an O vacancy near the interface of Hf0.5Zr0.5O2/SiO2 on the Si(001) substrate (1.1 Å into the amorphous Hf0.5Zr0.5O2 from interface 2, the first interface of SiO2 with Hf0.5Zr0.5O2, at a site bonded to 1 Hf + 2 Zr, Fermi level at the VBM of Si, against O2 molecules) was studied in r2SCAN meta-GGA (remark: one site in one model; not checked against measurements), where its defect formation energy in charge state +1 equals 6.11 eV and its defect formation energy in charge state 0 equals 6.79 eV.
Within r2SCAN+rVV10, a shorted metal/ferroelectric/metal capacitor with a tetragonal PbTiO3 (001) film (space group P4mm) between a SrO-ended SrRuO3(001) bottom contact and a Pd(001) top contact (17 cation planes thick, ending in TiO2, cubic perovskite SrRuO3 and fcc Pd strained to fit the film, abrupt single-domain model, polarized toward the top interface, at the interface that the polarization points toward) (remark: not checked against measurements) is found to have a N_contacts/A for O(film)–Pd(electrode) of 13.3 per nm², a minimum d(O–Pd) across the interface (film O, electrode Pd) of 2.21 Å, an average O(film)–Pd(electrode) contact distance of 2.21 Å, a N_contacts/A for Ti(film)–Pd(electrode) of 26.6 per nm², a minimum d(Ti–Pd) across the interface (film Ti, electrode Pd) of 2.82 Å and an average Ti(film)–Pd(electrode) contact distance of 2.82 Å.